According to PBEsol ΔSCF on r2SCAN+rVV10 geometries, a surface O atom (bonded to H and Si, and to Mo of the adsorbate; donating an H bond to O; 0.9 Å below the adsorbate-free surface's top heavy atom) beside reacted Mo(NMe2)4 (turned into C8H25MoN4 (with H from the slab, on O)) on amorphous SiO2 with a surface OH density of 4.1 nm⁻² (coverage 0.69 per nm²) (remark: its lab check passed, but had no case like this; one small patch, and a learned potential made the glass; the surface is metastable, as it has a lower form; other products may be lower) has a core-level O 1s binding energy (from the vacuum level of the adsorbate-free surface, calibrated to one measured line) of 537.90 eV and a core-level O 1s binding-energy shift (relative to the substrate's own line) of -0.26 eV. According to r2SCAN, GaAs (F-43m) with N on 1.56% of the As sites (3.4×10²⁰ cm⁻³) (periodic array of neutral dopants, at the undoped r2SCAN lattice, no spin-orbit coupling) (remark: not checked against measurements) has a calculated band gap of the undoped host of 0.925 eV and a calculated gap between the doped cell's filled and empty bands (at the sampled k-points) of 0.519 eV. According to HSE06 (partly with r2SCAN force constants) + T-matrix and Boltzmann transport, a Fe(C) center in zinc blende SiC (charge +2, 2 unpaired electrons, Fe relaxed off the site, like an interstitial beside a vacancy, no free-carrier scattering, 1e20 defects/cm³, 300 K, relaxation-time approximation) (remark: the same calculation in r2SCAN missed its lab check on dopants that give free carriers; the defect's scattering is probably a little low; leaves out scattering by the defect's spin or reorientation; may not be converged in the phonon mesh; from a small supercell, whose images affect the defect strongly) has a phonon frequency (below which 50% of the heat is carried) of 1.9 THz and a phonon mean free path (below which 50% of the heat is carried) of 3800 nm. According to harmonic transition-state theory on r2SCAN+rVV10//rev-vdW-DF2, the reaction Ir(cod)(Cp)* → Ir(Cp)* + cod* on Ir(111) (cod: 1,5-cyclooctadiene) (remark: the same calculation in rev-vdW-DF2 missed its lab check on barriers; DFT didn't follow the whole path) has a log10 of the forward rate constant in s⁻¹ (200 °C) of -4.0, a log10 of the forward rate constant in s⁻¹ (300 °C) of -0.9, a log10 of the forward rate constant in s⁻¹ (400 °C) of 1.3, a log10 of the backward rate constant in s⁻¹ (300 °C, per site at unit coverages) of -22.3 and a log10 of the reaction probability per collision from the gas (300 °C) of -5.1. According to PBEsol ΔSCF on r2SCAN+rVV10 geometries, an O atom (in C2H7InNO; bonded to H and In; accepting an H bond from O, donating an H bond to O) of the adsorbed product of the step O-In(NMe2)2* + H2O → O-In(NMe2)(OH)* + HNMe2 (earlier: In(NMe2)3 monomer binds at O-H and loses NMe2 as HNMe2) on amorphous InGaZnO4 with a surface OH density of 6.9 nm⁻² (coverage 0.86 per nm²) (remark: not checked against measurements; one small patch, and a learned potential made the glass; the surface is metastable, as it has a lower form; the product may have lower forms) has a core-level O 1s binding-energy shift (relative to O bonded to 2 H in gaseous H2O) of -3.63 eV. According to PBEsol on HSE06 geometries, V(O)-V(Hf) in HfSiO4 (No. 141) (charge -3, spin 1/2, about Cs symmetry, nucleus: O with 1 Si at 1.63 Å and 2 Hf at 2.12 to 2.29 Å, 3.31 Å from the atom with the most spin, mean of 2 alike) (remark: the sign means little, as η is near 1) has a quadrupole coupling eQVzz/h of ¹⁷O of 2.78 MHz. According to harmonic transition-state theory on rev-vdW-DF2, hfac loss from BOC(CF3)(CHC(CF3)(O))* to give B* and hfac* on Ru(0001) (hfac: hexafluoroacetylacetonate) (remark: this method missed its lab check on barriers; the barrier may be too low, as DFT didn't follow the whole path) has a log10 of the forward rate constant in s⁻¹ (200 °C) of 0.4, a log10 of the forward rate constant in s⁻¹ (300 °C) of 2.5, a log10 of the forward rate constant in s⁻¹ (400 °C) of 4.0 and a log10 of the backward rate constant in s⁻¹ (300 °C, per site at unit coverages) of 6.7. According to r2SCAN+rVV10//PBE0-D3(BJ), the gas-phase reaction SiH3N(C(CH3)(NCH(CH3)2))(CH(CH3)2) → CH3CH(CH3)NC(CH3)NC(CH3)CH3 + SiH4 (remark: not checked against measurements) has a reaction enthalpy at 298 K of 130.7 kJ/mol.